InAl5As4Sb2 (P3m1)
functional: PET-OMAD-S (machine-learned potential)
frequency of the lowest Γ-point optical mode (negative values denote imaginary frequencies): 30.05 1/cm

AuV₈ (I4/mmm, no. 139), -1% biaxial strain parallel to (001)
functional: PET-OMat-S (machine-learned potential)
frequency of the lowest Γ-point optical mode (negative values denote imaginary frequencies): 111.6 1/cm

RhTaTi₂ (P4/mmm, no. 123)
functional: PBEsol
frequency of the lowest Γ-point optical mode (negative values denote imaginary frequencies): 124.1 1/cm
phonon-limited in-plane resistivity ρab at 300 K: 27.21 μΩ-cm
e-ph resistivity at 300 K (I ∥ c): 54.87 μΩ-cm
λe-ph: 0.675
conduction-electron mean free path at 300 K: 3.135 nm

Co₂Ge₂Ni (R3m, no. 160), uniaxial strain ε = +0.8% along [112̄0]
functional: PBEsol
frequency of the lowest Γ-point optical mode (negative values denote imaginary frequencies): 134.1 1/cm